crystal  symmetry  case  method  theoretical band gap [eV]
TiRuIrAl  P4mm  at 6 GPa  HSE06  0.00